Relaxed structures from a DFT study of interstitial Ir in GaAs (F-43m)

They can include metastable forms and reference structures, such as a clean host or a free molecule. Learned potentials proposed many of the starting structures, and made any amorphous part.

A periodic cell (As128Ga128Ir, net moment 1 μB), relaxed in DD-r2SCAN (8.6% exact exchange):
257
Lattice="-11.3152 11.3152 11.3152 11.3152 -11.3152 11.3152 11.3152 11.3152 -11.3152" pbc="T T T"
Ga 11.305 8.514 -8.514
As 12.724 7.114 -7.106
As 9.891 9.91 -7.08
As 7.071 12.732 -7.068
Ga 11.242 5.78 -5.705
Ga 8.44 8.53 -5.667
Ga 11.31 11.317 -5.663
As 7.051 4.255 -4.25
As 12.632 4.575 -4.153
As 9.841 7.137 -4.248
As 7.045 9.928 -4.237
As 7.069 15.556 -4.242
Ga 17.018 2.819 -2.821
Ga 2.83 5.656 -2.827
Ga 8.478 5.663 -2.847
Ga 5.653 8.489 -2.827
Ga 11.31 8.494 -2.832
Ga 2.826 11.317 -2.826
Ga 8.485 11.318 -2.827
Ga 5.655 14.144 -2.827
Ga 2.825 16.967 -2.826
Ga 11.266 2.731 -2.704
Ga 14.232 5.713 -2.747
As 1.417 1.419 -1.419
As 18.408 1.404 -1.399
As 4.245 4.241 -1.414
As 15.583 4.212 -1.394
As 9.887 4.251 -1.412
As 1.414 7.069 -1.415
As 7.07 7.071 -1.416
As 12.734 7.099 -1.396
As 4.24 9.902 -1.411
As 9.9 9.904 -1.411
As 1.411 12.729 -1.411
As 7.072 12.731 -1.413
As 4.241 15.555 -1.41
As 1.415 18.389 -1.417
As 12.74 1.371 -1.342
Ga 11.321 -0.033 0.048
Ga 2.829 2.83 0
Ga 8.48 2.83 0.004
Ga 14.147 2.819 0.031
Ga 0 5.657 0.001
Ga 5.657 5.657 0
Ga 11.322 5.658 -0.004
Ga 2.824 8.485 -0.002
Ga 8.487 8.484 -0.002
Ga -0.003 11.319 0.007
Ga 5.659 11.314 0
Ga 2.824 14.142 0.003
Ga 5.655 16.971 0.002
As 1.417 -1.399 1.402
As 12.737 -1.442 1.441
As 18.383 -1.413 1.411
As -1.409 1.417 1.416
As 4.245 1.415 1.413
As 9.895 1.411 1.418
As 15.569 1.406 1.427
As 1.415 4.243 1.414
As 7.067 4.242 1.418
As 12.728 4.245 1.419
As -1.414 7.071 1.415
As 4.242 7.071 1.413
As 9.903 7.07 1.412
As 15.556 7.071 1.412
As 1.418 9.899 1.419
As 7.074 9.898 1.414
As 4.246 12.73 1.419
As 1.403 15.563 1.402
As 4.238 18.383 1.417
Ga 5.655 -2.831 2.829
Ga 11.314 -2.844 2.844
Ga 16.964 -2.824 2.824
Ga 2.831 0.002 2.828
Ga 8.482 -0.002 2.832
Ga 14.144 -0.004 2.836
Ga 19.796 0.007 2.823
Ga 0.002 2.83 2.83
Ga 5.654 2.829 2.831
Ga 11.313 2.824 2.829
Ga 16.977 2.829 2.834
Ga -2.826 5.656 2.832
Ga 2.828 5.658 2.828
Ga 8.491 5.652 2.826
Ga 14.144 5.659 2.83
Ga -0.005 8.49 2.831
Ga 5.668 8.474 2.826
Ga 11.317 8.484 2.828
Ga 2.884 11.267 2.836
Ga 8.496 11.311 2.823
Ga 5.679 14.142 2.818
Ga -0.043 14.156 2.786
Ga 2.807 16.973 2.824
As 1.329 12.662 4.124
As 7.077 -4.24 4.243
As 18.375 -4.233 4.235
As 4.246 -1.412 4.244
As 9.901 -1.415 4.244
As 15.556 -1.413 4.248
As 1.415 1.414 4.242
As 7.071 1.416 4.244
As 12.727 1.413 4.243
As -1.413 4.242 4.245
As 4.241 4.244 4.243
As 9.903 4.24 4.244
As 15.553 4.239 4.242
As 1.412 7.071 4.241
As 7.081 7.063 4.242
As 12.729 7.07 4.243
As -1.442 9.889 4.239
As 9.905 9.897 4.242
As 7.086 12.724 4.239
As -1.425 15.573 4.239
As 4.27 15.576 4.219
As 12.73 -4.25 4.253
As 4.273 9.876 4.271
Ga 3.018 14.047 5.592
Ga -2.875 14.161 5.628
Ga 5.673 -5.653 5.665
Ga 11.317 -5.661 5.664
Ga 16.96 -5.643 5.651
Ga 2.825 -2.821 5.655
Ga 8.489 -2.826 5.659
Ga 14.14 -2.825 5.661
Ga 5.659 0.002 5.658
Ga 11.313 0.001 5.659
Ga 16.956 0.016 5.659
Ga -2.83 2.829 5.659
Ga 2.825 2.829 5.655
Ga 8.487 2.828 5.658
Ga 14.137 2.83 5.657
Ga 16.966 5.65 5.657
Ga -0.002 5.657 5.658
Ga 5.662 5.652 5.656
Ga 11.321 5.65 5.657
Ga -2.843 8.474 5.653
Ga 2.832 8.465 5.666
Ga 8.509 8.465 5.655
Ga 14.143 8.484 5.658
Ga -0.001 11.259 5.664
Ga 5.728 11.273 5.666
Ir 0.78 13.811 6.32
As -1.514 12.711 7.035
As 7.088 -7.07 7.072
As 12.731 -7.073 7.075
As 4.264 -4.222 7.07
As 9.904 -4.24 7.073
As 15.552 -4.237 7.075
As 1.411 -1.411 7.069
As 7.082 -1.404 7.071
As 12.727 -1.411 7.075
As -1.416 1.414 7.071
As 4.238 1.414 7.066
As 9.903 1.417 7.073
As 15.548 1.423 7.076
As 1.413 4.242 7.07
As 7.072 4.24 7.071
As 12.728 4.239 7.075
As -1.42 7.069 7.071
As 4.251 7.061 7.077
As 9.914 7.06 7.074
As 15.551 7.063 7.072
As -4.258 9.884 7.07
As 1.419 9.875 7.079
As 7.111 9.864 7.084
As 4.346 12.679 7.084
Ga 11.317 -8.485 8.486
Ga 8.494 -5.652 8.49
Ga 5.673 -2.812 8.487
Ga 11.316 -2.827 8.489
Ga 2.827 0.001 8.484
Ga 8.493 0.005 8.49
Ga -0.001 2.828 8.482
Ga 5.649 2.828 8.478
Ga 11.312 2.831 8.49
Ga -2.833 5.655 8.486
Ga 2.828 5.651 8.486
Ga 8.484 5.658 8.484
Ga -5.67 8.477 8.486
Ga 0.005 8.464 8.491
Ga 5.655 8.485 8.493
Ga 11.319 8.486 8.485
Ga -8.486 11.315 8.486
Ga -2.838 11.258 8.513
Ga 2.812 11.345 8.459
Ga 8.5 11.309 8.49
Ga -5.659 14.142 8.483
As 9.903 -7.072 9.901
As 7.072 -4.243 9.901
As 4.242 -1.411 9.9
As 9.903 -1.415 9.905
As 1.411 1.414 9.895
As 7.058 1.413 9.888
As -1.413 4.243 9.897
As 4.24 4.24 9.898
As 9.894 4.245 9.899
As -4.248 7.069 9.901
As 1.418 7.061 9.907
As 7.069 7.071 9.9
As -7.074 9.899 9.901
As -1.397 9.881 9.918
As 4.23 9.912 9.885
As 9.909 9.898 9.903
As -4.237 12.726 9.895
Ga 11.318 -11.306 11.308
Ga 8.496 -8.486 11.322
Ga 5.667 -5.661 11.324
Ga 2.828 -2.808 11.331
Ga 8.486 -2.83 11.317
Ga 0.001 0.003 11.315
Ga 5.654 0.001 11.313
Ga -2.823 2.828 11.31
Ga 2.822 2.828 11.309
Ga 8.46 2.833 11.296
Ga -0.001 5.652 11.318
Ga 5.65 5.659 11.31
Ga 11.307 5.668 11.308
Ga -8.488 8.486 11.316
Ga -2.833 8.476 11.321
Ga 2.833 8.488 11.309
Ga 8.483 8.489 11.312
Ga -5.657 11.314 11.313
Ga 5.652 11.308 11.309
As 7.079 -7.075 12.735
As 1.412 -1.403 12.741
As 7.065 -1.417 12.726
As -1.411 1.416 12.728
As 4.232 1.413 12.721
As 9.864 1.418 12.701
As -4.233 4.244 12.722
As 1.414 4.241 12.73
As 7.059 4.249 12.72
As -1.414 7.066 12.734
As 4.239 7.074 12.725
As 9.892 7.078 12.725
As -4.245 9.898 12.73
Ga 5.655 -2.833 14.143
Ga 8.474 0.004 14.138
Ga 0.002 2.828 14.145
Ga 5.639 2.833 14.126
Ga -2.826 5.655 14.147
Ga 2.825 5.66 14.141
Ga 8.475 5.659 14.139
Ga 2.829 0.005 14.151
As 7.044 1.417 15.534
As 7.062 -4.255 15.557
As 4.242 -1.418 15.559
As 1.415 1.417 15.563
As -1.41 4.243 15.56
As 4.238 4.247 15.554
Ga 0.003 -0.002 16.972
Ga 5.655 0.001 16.971
Ga -2.82 2.825 16.971
Ga 2.829 2.833 16.973
As 1.416 -1.415 18.386
As -1.41 1.412 18.388
As 4.242 1.414 18.386

A periodic cell (As128Ga128Ir, charge -1), relaxed in DD-r2SCAN (8.6% exact exchange):
257
Lattice="-11.3152 11.3152 11.3152 11.3152 -11.3152 11.3152 11.3152 11.3152 -11.3152" pbc="T T T"
As 9.922 12.702 -9.906
As 7.073 7.071 -7.071
As 9.905 9.897 -7.076
As 7.074 12.726 -7.076
Ga 5.663 5.658 -5.658
Ga 11.3 5.668 -5.662
Ga 8.485 8.493 -5.661
Ga 5.658 11.32 -5.66
Ga 11.307 11.319 -5.661
Ga 8.481 14.141 -5.661
Ga 5.661 16.966 -5.656
As 12.702 4.257 -4.247
As 4.252 7.079 -4.246
As 9.892 7.079 -4.243
As 7.072 9.907 -4.244
As 4.244 12.731 -4.242
As 7.072 15.552 -4.242
Ga 5.657 2.828 -2.828
Ga 11.313 2.826 -2.826
Ga 2.842 5.666 -2.83
Ga 8.487 5.652 -2.833
Ga 14.106 5.688 -2.841
Ga 5.663 8.489 -2.83
Ga 11.301 8.498 -2.83
Ga 2.834 11.318 -2.826
Ga 8.482 11.321 -2.828
Ga 5.652 14.147 -2.825
Ga 16.885 2.859 -2.724
As 1.435 1.382 -1.373
As 7.071 1.414 -1.413
As 12.716 1.407 -1.401
As 18.331 1.454 -1.351
As 4.242 4.239 -1.413
As 9.899 4.24 -1.411
As 15.479 4.292 -1.389
As 1.418 7.071 -1.414
As 7.071 7.061 -1.422
As 12.707 7.089 -1.41
As 4.247 9.899 -1.412
As 9.894 9.907 -1.414
As 7.067 12.732 -1.411
As 4.233 15.564 -1.42
Ga 5.657 -0.003 0.001
Ga 11.301 0.001 0.008
Ga 16.985 -0.029 0.031
Ga 2.837 2.816 0.009
Ga 8.483 2.827 0.003
Ga 14.119 2.83 0.016
Ga 19.815 2.812 0.025
Ga 0.014 5.654 0.015
Ga 5.654 5.653 -0.002
Ga 11.309 5.657 0.005
Ga 2.829 8.485 0
Ga 8.482 8.475 -0.012
Ga 5.66 11.313 0.007
Ga 2.809 14.146 -0.018
Ga 8.486 14.14 0.005
Ga 0.007 16.981 0.008
Ga 5.651 16.974 -0.005
Ga 2.821 19.792 0.01
As 7.071 -1.413 1.416
As 12.727 -1.413 1.416
As 4.252 1.412 1.424
As 9.892 1.415 1.426
As 15.555 1.412 1.413
As 1.424 4.236 1.424
As 7.07 4.242 1.416
As 12.714 4.244 1.432
As 4.244 7.068 1.414
As 9.898 7.072 1.416
As 1.393 9.896 1.397
As 7.086 9.887 1.405
As 4.214 12.731 1.384
As 1.416 15.558 1.418
As 7.061 15.558 1.403
As 4.243 18.38 1.421
As 1.405 21.217 1.406
Ga 5.651 -2.824 2.828
Ga 11.315 -2.827 2.83
Ga 2.817 -0.003 2.818
Ga 8.482 -0.003 2.836
Ga 14.142 0.005 2.83
Ga 19.804 -0.004 2.821
Ga -0.004 2.815 2.822
Ga 5.66 2.827 2.835
Ga 11.301 2.833 2.844
Ga 16.973 2.824 2.826
Ga 2.831 5.653 2.833
Ga 8.48 5.659 2.83
Ga 14.147 5.653 2.833
Ga -0.006 8.481 2.829
Ga 5.655 8.492 2.825
Ga 11.33 8.471 2.832
Ga 8.562 11.249 2.819
Ga -2.828 11.319 2.834
Ga 2.791 11.328 2.798
Ga -0.015 14.149 2.819
Ga 5.644 14.123 2.801
Ga 2.843 16.955 2.846
Ga 0.007 19.793 2.82
As 7.027 12.602 4.08
As 7.061 -4.233 4.244
As 12.746 -4.231 4.241
As 4.233 -1.409 4.238
As 9.901 -1.417 4.249
As 15.566 -1.408 4.236
As 1.414 1.414 4.243
As 7.071 1.413 4.25
As 12.726 1.416 4.247
As -1.422 4.233 4.235
As 4.246 4.243 4.249
As 15.562 4.237 4.244
As -4.245 7.07 4.244
As 1.4 7.055 4.243
As 7.07 7.074 4.243
As -1.416 9.897 4.246
As 4.166 9.877 4.195
As -4.243 12.73 4.247
As 1.387 12.733 4.23
As -1.424 15.567 4.235
As 1.416 18.383 4.244
As 9.893 4.251 4.254
As 12.74 7.063 4.251
As 9.938 9.871 4.273
As 4.26 15.536 4.265
Ga 5.573 11.212 5.628
Ga 5.643 -5.63 5.679
Ga 11.341 -5.638 5.663
Ga 2.809 -2.811 5.655
Ga 8.486 -2.834 5.662
Ga 14.157 -2.817 5.654
Ga 5.652 -0.004 5.654
Ga 11.316 0.001 5.661
Ga 2.827 2.826 5.657
Ga 8.481 2.832 5.661
Ga 14.142 2.83 5.661
Ga -0.013 5.643 5.653
Ga 5.658 5.661 5.662
Ga 11.311 5.664 5.672
Ga -2.832 8.483 5.659
Ga 2.805 8.472 5.656
Ga 8.5 8.461 5.674
Ga -5.658 11.314 5.659
Ga -0.002 11.312 5.66
Ga -2.828 14.148 5.653
Ga 2.791 14.145 5.657
Ir 6.578 13.468 6.333
As 7.016 9.837 7.033
As 12.75 -7.064 7.075
As 4.214 -4.213 7.07
As 9.917 -4.236 7.078
As 1.402 -1.403 7.073
As 7.067 -1.418 7.07
As 12.739 -1.408 7.072
As -1.419 1.417 7.072
As 4.244 1.414 7.07
As 9.896 1.415 7.069
As 1.411 4.24 7.07
As 7.074 4.247 7.076
As 12.729 4.243 7.073
As -7.063 7.062 7.074
As -1.423 7.061 7.072
As 4.24 7.073 7.075
As 9.922 7.077 7.099
As -4.245 9.899 7.073
As 1.401 9.888 7.08
As 12.75 9.859 7.105
As -7.069 12.725 7.077
As -1.417 12.732 7.07
As 4.125 12.714 7.089
As -4.243 15.554 7.071
As 7.02 -6.91 7.204
Ga 7.929 11.951 7.851
Ga 11.39 -8.495 8.527
Ga 5.66 -2.836 8.489
Ga 11.326 -2.82 8.486
Ga 2.834 -0.003 8.483
Ga 8.482 -0.001 8.48
Ga 0.001 2.825 8.485
Ga 5.658 2.831 8.482
Ga 11.307 2.832 8.483
Ga -2.833 5.65 8.489
Ga 2.826 5.657 8.481
Ga 8.489 5.665 8.491
Ga 14.132 5.668 8.49
Ga -5.658 8.485 8.489
Ga -0.014 8.478 8.486
Ga 5.67 8.455 8.515
Ga -8.482 11.307 8.494
Ga -2.832 11.319 8.483
Ga 2.815 11.269 8.533
Ga 8.562 -5.65 8.55
Ga 11.253 8.549 8.575
As 9.758 10.05 9.752
As 9.938 -7.102 9.93
As 7.086 -4.235 9.913
As 4.247 -1.417 9.902
As 9.894 -1.415 9.894
As 1.424 1.414 9.895
As 7.072 1.415 9.895
As 12.717 1.413 9.889
As -1.414 4.238 9.903
As 9.905 4.247 9.905
As 4.251 4.25 9.895
As -4.244 7.071 9.899
As 1.411 7.07 9.9
As 7.099 7.073 9.929
As 12.72 7.081 9.9
As -7.069 9.891 9.91
As -1.421 9.904 9.897
As 4.256 9.879 9.923
Ga 8.575 8.552 11.249
Ga 5.655 -5.654 11.309
Ga 2.829 -2.829 11.317
Ga 8.481 -2.817 11.326
Ga 0.011 0.001 11.306
Ga 5.663 0.001 11.312
Ga 11.302 0.001 11.303
Ga 2.842 2.832 11.304
Ga 8.485 2.832 11.309
Ga 0 5.657 11.313
Ga 5.67 5.661 11.314
Ga -2.834 8.495 11.307
Ga 2.827 8.477 11.325
Ga 11.253 11.227 11.253
As 7.07 -7.072 12.727
As 4.244 -4.243 12.733
As 9.898 -4.245 12.729
As 1.418 -1.415 12.731
As 7.071 -1.407 12.74
As -1.399 1.408 12.722
As 4.252 1.417 12.722
As 9.892 1.414 12.723
As 1.431 4.246 12.717
As 7.073 4.242 12.73
As -1.415 7.087 12.715
As 4.249 7.068 12.733
As 9.899 7.084 12.718
As 7.099 9.873 12.729
Ga 8.48 -5.659 14.142
Ga 5.654 -2.827 14.148
Ga 2.842 0.002 14.135
Ga 0.025 2.824 14.125
Ga 5.663 2.829 14.143
Ga -2.856 5.69 14.111
Ga 2.838 5.657 14.144
Ga 8.489 5.671 14.13
Ga 5.67 8.487 14.14
As -1.362 4.326 15.476
As 4.242 -1.415 15.562
As 1.435 1.411 15.551
As 4.25 4.242 15.559
Ga -2.604 2.892 16.904
Ga 2.838 -2.839 16.985
Ga 0.075 -0.042 16.981
Ga 2.839 2.827 16.975
As -1.251 1.459 18.341

A periodic cell (As128Ga128Ir, charge +1), relaxed in r2SCAN:
257
Lattice="-11.3358 11.3358 11.3358 11.3358 -11.3358 11.3358 11.3358 11.3358 -11.3358" pbc="T T T"
Ga 11.335 8.502 -8.501
As 9.91 9.914 -7.087
Ga 8.497 8.497 -5.669
Ga 11.319 11.326 -5.666
Ga 8.481 14.159 -5.659
Ga 5.66 17.002 -5.662
As 4.254 7.081 -4.251
As 9.947 7.091 -4.277
As 7.083 9.918 -4.249
As 4.25 12.745 -4.243
As 9.911 12.751 -4.248
As 7.074 15.582 -4.242
As 4.248 18.421 -4.247
Ga 8.555 5.654 -2.878
Ga 17.003 2.842 -2.829
Ga 14.176 5.668 -2.842
Ga 5.672 8.494 -2.837
Ga 11.345 8.503 -2.839
Ga 2.833 11.328 -2.827
Ga 8.498 11.332 -2.83
Ga 5.661 14.162 -2.825
Ga 2.835 17.005 -2.829
As 7.156 7.085 -1.48
As 1.426 1.431 -1.403
As 4.261 4.248 -1.431
As 9.943 4.242 -1.432
As 15.586 4.255 -1.417
As 12.765 7.088 -1.427
As 4.247 9.897 -1.4
As 9.929 9.923 -1.42
As 1.419 12.748 -1.411
As 7.08 12.741 -1.407
As 4.249 15.585 -1.412
As 1.416 18.422 -1.416
Ga 5.77 5.636 -0.097
Ga 0.004 0.006 0.002
Ga 17.003 0.005 0.008
Ga 2.862 2.844 0.01
Ga 8.534 2.816 -0.018
Ga 14.177 2.829 -0.005
Ga 19.823 2.832 -0.002
Ga 11.361 5.657 -0.019
Ga 16.997 5.671 0
Ga 2.739 8.522 -0.007
Ga 8.529 8.486 -0.012
Ga 5.662 11.323 0.013
Ga 2.834 14.17 0.002
Ga 8.495 14.167 0.007
Ga 0.008 17.006 0.009
Ga 5.662 17.003 0.007
As 4.453 7.223 1.204
As 1.414 -1.415 1.418
As 18.419 -1.419 1.418
As 4.261 1.402 1.414
As 9.943 1.401 1.408
As 15.586 1.417 1.421
As 21.238 1.412 1.411
As 1.38 4.24 1.406
As 7.124 4.229 1.395
As 12.765 4.246 1.413
As 18.409 4.249 1.415
As 9.955 7.082 1.399
As 1.384 9.935 1.447
As 7.137 9.93 1.418
As 4.252 12.753 1.42
As 1.421 15.585 1.421
As -1.415 18.421 1.419
Ga 17.005 -2.837 2.835
Ga 2.836 -0.006 2.833
Ga 8.555 -0.044 2.821
Ga 14.176 -0.009 2.835
Ga 19.828 -0.004 2.837
Ga 5.77 2.737 2.802
Ga -0.045 2.825 2.842
Ga 11.361 2.815 2.823
Ga 16.997 2.833 2.838
Ga 8.57 5.629 2.795
Ga 14.173 5.667 2.833
Ga -0.089 8.543 2.834
Ga 11.35 8.502 2.834
Ga 2.818 11.367 2.84
Ga 8.529 11.357 2.845
Ga -0.01 14.178 2.831
Ga 5.671 14.171 2.837
Ga -2.835 17.006 2.834
Ga 2.84 17.004 2.832
Ga 2.571 5.718 2.885
Ga 5.657 8.627 2.862
Ir 4.856 6.121 3.287
As 4.254 -1.417 4.248
As 1.389 1.405 4.235
As 9.955 4.233 4.248
As 7.138 7.042 4.208
As 9.927 9.918 4.25
As -1.419 15.591 4.249
As 4.254 15.587 4.25
As 1.426 18.424 4.241
As 9.947 -1.443 4.257
As 15.588 -1.424 4.253
As 7.156 1.354 4.251
As 12.765 1.407 4.254
As 18.411 1.412 4.252
As -1.45 4.248 4.256
As 15.585 4.249 4.256
As 1.27 7.144 4.31
As 12.761 7.087 4.253
As -1.462 9.952 4.266
As 4.227 9.973 4.28
As 1.401 12.766 4.256
As 7.092 12.758 4.254
As -4.253 18.418 4.251
As 4.453 4.038 4.389
Ga 5.669 -5.667 5.665
Ga 11.335 -5.667 5.668
Ga 2.836 -2.834 5.664
Ga 8.497 -2.835 5.663
Ga 14.172 -2.838 5.669
Ga 5.672 -0.003 5.66
Ga 11.345 -0.005 5.669
Ga 16.999 -0.005 5.67
Ga 2.739 2.827 5.688
Ga 8.529 2.822 5.652
Ga 14.171 2.83 5.673
Ga -0.089 5.667 5.71
Ga 11.35 5.668 5.668
Ga -2.86 8.508 5.674
Ga 2.834 8.486 5.653
Ga 8.51 8.525 5.691
Ga -0.003 11.337 5.673
Ga 5.669 11.368 5.686
Ga -2.831 14.167 5.662
Ga 2.835 14.175 5.665
Ga -5.665 16.998 5.667
Ga 0.017 17.003 5.65
Ga 5.657 5.695 5.793
As 7.083 -7.084 7.083
As 12.75 -7.084 7.087
As 9.91 -4.253 7.08
As 4.253 -4.249 7.079
As 1.42 -1.412 7.079
As 7.083 -1.416 7.084
As 12.756 -1.423 7.09
As 4.247 1.433 7.063
As 9.929 1.414 7.09
As 12.758 4.25 7.091
As 1.384 4.281 7.101
As 7.137 4.252 7.097
As -1.462 7.1 7.118
As 4.227 7.114 7.139
As 9.927 7.084 7.084
As -4.265 9.924 7.09
As 1.42 9.913 7.08
As 7.073 9.925 7.091
As -1.417 12.753 7.085
As 4.246 12.767 7.096
As -4.242 15.584 7.079
As 1.423 15.589 7.078
Ga 11.339 -8.5 8.508
Ga 8.493 -5.665 8.498
Ga 14.172 -5.669 8.496
Ga 5.663 -2.832 8.497
Ga 11.319 -2.832 8.492
Ga 2.833 0.007 8.494
Ga 8.498 0.004 8.498
Ga -0.016 2.833 8.512
Ga 5.662 2.847 8.489
Ga 11.343 2.833 8.506
Ga -2.86 5.663 8.522
Ga 2.818 5.674 8.533
Ga 8.529 5.679 8.523
Ga -5.674 8.501 8.505
Ga -0.003 8.507 8.503
Ga 5.669 8.52 8.535
Ga 11.342 8.51 8.504
Ga -8.498 11.344 8.511
Ga -2.832 11.331 8.497
Ga 2.833 11.333 8.499
Ga 8.505 11.339 8.505
Ga -5.656 14.16 8.492
Ga 0.015 14.163 8.491
As 9.902 -7.091 9.914
As 7.075 -4.25 9.914
As 12.724 -4.267 9.907
As 4.25 -1.41 9.911
As 9.911 -1.414 9.918
As 1.419 1.422 9.914
As 7.08 1.427 9.908
As -1.429 4.25 9.926
As 9.932 4.248 9.931
As 4.252 4.254 9.919
As -4.265 7.086 9.93
As 1.401 7.09 9.933
As 7.092 7.088 9.924
As -7.087 9.917 9.921
As -1.417 9.919 9.919
As 4.246 9.93 9.933
As 9.922 9.923 9.921
As -4.242 12.747 9.914
As 1.424 12.748 9.915
As 7.078 12.75 9.917
Ga 11.291 -5.66 11.327
Ga 2.835 -2.829 11.332
Ga 8.481 -2.825 11.325
Ga 0.007 0.004 11.335
Ga 5.66 0.009 11.329
Ga 11.32 0.009 11.335
Ga 2.834 2.835 11.336
Ga 8.495 2.841 11.333
Ga -0.01 5.664 11.344
Ga 5.671 5.671 11.338
Ga -8.504 8.503 11.337
Ga -2.831 8.496 11.333
Ga 2.835 8.499 11.341
Ga 8.508 8.506 11.342
Ga -5.656 11.325 11.326
Ga 0.015 11.325 11.329
As 7.074 -1.408 12.748
As 4.249 -4.246 12.751
As 9.886 -4.246 12.75
As 1.422 -1.412 12.752
As -1.404 1.428 12.751
As 4.249 1.421 12.752
As 9.907 1.424 12.752
As -4.253 4.251 12.756
As 1.421 4.255 12.752
As 7.083 4.254 12.753
As -7.087 7.087 12.753
As -1.419 7.083 12.757
As 4.254 7.083 12.753
As -4.242 9.913 12.75
As 1.423 9.912 12.756
Ga 8.475 -5.667 14.171
Ga 5.66 -2.828 14.168
Ga 2.835 0.005 14.171
Ga 8.475 0.02 14.166
Ga 0.008 2.842 14.173
Ga 5.662 2.841 14.169
Ga -2.835 5.668 14.172
Ga 2.84 5.666 14.17
Ga -5.665 8.501 14.165
Ga 0.017 8.484 14.17
As 7.071 -4.248 15.589
As 4.248 -1.413 15.587
As 1.416 1.418 15.588
As 7.071 1.428 15.588
As -1.415 4.253 15.587
As 4.249 4.25 15.589
As -4.253 7.085 15.584
As 1.426 7.075 15.59
Ga 2.838 -2.83 17.008
Ga 0.006 0.002 17.012
Ga 5.662 0.003 17.003
Ga -2.828 2.839 17.008
Ga 2.832 2.835 17.006
As 1.424 -1.41 18.428
As -1.414 1.419 18.425
As 4.249 1.418 18.42
